First-principles data

Within DFT-r2SCAN, NaBrF₂ (space group P6₃/mmc) (-1.5% axial strain in the [0001] direction) is found to have a mean atomic volume of 18.0 Å^3/atom.
titanium tantalum carbide (Ti₂TaC₂) (space group C2/c) was studied in DFT-PBEsol, where its density of states within about 0.2 eV of the Fermi energy equals 0.456 states/eV per atom, its G_Hill equals 136.3 GPa, its Young's modulus E in the Hill approximation equals 334.5 GPa, its Hill-averaged Poisson ratio equals 0.227, its longitudinal acoustic velocity (polycrystalline average) equals 6.865 km/s and its polycrystalline shear wave velocity equals 4.079 km/s.
tin lead silicide (Sn₃Pb₃Si₂) (space group P3m1) was studied in DFT-r2SCAN, where its density of states within about 0.2 eV of the Fermi energy equals 0.194 states/eV per atom.
the Pt-Cu-In compound Pt₂CuIn (space group Fm3̄m) was studied in PET-OMat-S (machine-learned potential), where its mean atomic volume equals 15.9 Å^3/atom.
Al₂InNP₂ (space group P3m1) was studied in rSCAN, where its me* equals 0.13 m_0.
Within DFT-PBEsol, yttrium zirconium arsenide (Y₂ZrAs₃) (space group I4/mmm) is found to have a bulk modulus K of 97 GPa.
CdPbSrO₂Cl₂ (space group Cm) was studied in DFT-PBEsol, where its static k value equals 15.0.
the Ni-Pt-Cu compound NiPt₂Cu (space group Pmmm) was studied in DFT-r2SCAN, where its lowest optical phonon frequency at Γ (imaginary shown as negative) equals -76.76 1/cm.
Within DFT-HSE06, strontium rhodium germanide (SrRhGe₃) (space group I4mm) (external pressure of 5 GPa) is found to have a mean atomic volume of 19.0 Å^3/atom.
Within DFT-HSE06, anti-CdI2-type Ti₂O (remark: without LO-TO splitting) is found to have a maximum zone-center phonon frequency (no LO-TO splitting) of 505 1/cm.
Rb₄H₃Cl (space group Pm3̄m) was studied in DFT-r2SCAN, where its harmonic mean of the directional hole effective masses equals 1.312 m_0, its G_Hill equals 8.53 GPa, its Young's modulus E in the Hill approximation equals 21.23 GPa, its Γ-point frequency of the computational cell's topmost phonon branch equals 498.3 1/cm, its RbCl–RbH mixing energy (Fm3̄m endmembers as reference) equals 26.75 meV/atom and its Hill-averaged Poisson ratio equals 0.244.
Within DFT-r2SCAN, the La-Pt compound La₂Pt (space group I4/mcm) is found to have an E_form of -0.81 eV atom⁻¹.
cobalt silicide (Co₃Si) (space group P6₃/mmc) (+2.4% axial strain in the [0001] direction) was studied in GFN1-xTB (tight binding), where its lowest optical phonon frequency at Γ (imaginary shown as negative) equals 117.3 1/cm.
Within DFT-PBEsol, WCu4 (space group I4/mmm) is found to have a density of states within about 0.2 eV of the Fermi energy of 0.407 states/eV per atom, a G_Hill of 73.68 GPa, a Young's modulus E in the Hill approximation of 196.4 GPa, an elastic tensor component C11 of 329.1 GPa, an elastic tensor component C12 of 123.9 GPa and an elastic tensor component C13 of 157.8 GPa.
Within HISS, calcium magnesium telluride (Ca₄MgTe₅) (space group Immm) (+1% equibiaxial strain in (001)) is found to have a calculated smallest valence-to-conduction band gap at the same k-point of 2.963 eV.
Within DFT-PBEsol, potassium barium mercury arsenide (KBaHgAs) (space group F4̄3m) is found to have an elastic tensor component C44 of 19.53 GPa, a Hill-averaged Poisson ratio of 0.255, a longitudinal acoustic velocity (polycrystalline average) of 2.956 km/s, a polycrystalline shear wave velocity of 1.695 km/s and a Debye temperature (elastic) of 178.7 K.
Within DFT-PBEsol, magnesium cadmium zinc sulfide (Mg₂CdZn₂S₅) (space group R3m) is found to have a Debye temperature (elastic) of 300.5 K.
Ag2ZnPbS4 (space group I-4) was studied in SevenNet-0 (machine-learned potential), where its bulk modulus K equals 55 GPa.
Within DFT (LDA), ZrHfCa₂Ge₂O₁₀ (space group P1̄) (remark: doubtful: the cells may differ in a second way, such as a distortion that only some of them made, so their differences needn't come from the stated change) is found to have a calculated electronic band gap of 3.85 eV.
Pb4STe3 (space group C2/m) (+1.5% uniaxial strain along [010], other dimensions held) was studied in DFT-r2SCAN, where its mean distance to the closest neighbouring atom equals 3.131 Å, its minimum distance from Pb to its nearest neighbors equals 3.044 Å and its longest Pb–neighbour distance in the first coordination sphere equals 3.277 Å.
yttrium scandium oxide (Y₃ScO) (space group Pm3̄m) was studied in optB86b-vdW, where its E_form equals -1.24 eV atom⁻¹.
the Mg-Hf-Zn compound MgHfZn (space group P4/nmm) was studied in DFT-HSE06, where its elastic tensor component C33 equals 85.92 GPa, its elastic tensor component C44 equals 71.17 GPa, its Hill-averaged Poisson ratio equals 0.227, its longitudinal acoustic velocity (polycrystalline average) equals 4.117 km/s, its polycrystalline shear wave velocity equals 2.448 km/s and its Debye temperature (elastic) equals 299.3 K.
Within DFT-PBEsol, MgSn₄Se₂Te₃ (space group R3m) is found to have an E_form of -0.46 eV atom⁻¹.
Within DFT-r2SCAN, SnPb2Se3 (space group P-3m1) is found to have a theoretical density of 7.411 g/cm3, a mean distance to the closest neighbouring atom of 3.052 Å, a length of lattice vector a of 4.332 Å, a c lattice constant of 10.62 Å and a mean distance between the tin site and the 6 closest atoms of 3.023 Å.